ωB97M-V//ωB97X-D3(BJ) gives the gas-phase dissociation Hacac⁺ → CH3C(CH)OH⁺ (rearranged) + CH3CO (parent molecule: acetylacetone (enol)) (remark: not checked against measurements) an E_diss at 0 K of 3.04 eV.
ωB97M-V//ωB97X-D3(BJ) gives the gas-phase dissociation Sb(iPr)Cl2⁻ → Sb(iPr)Cl⁻ + Cl (remark: not checked against measurements) an E_diss at 0 K of 3.58 eV.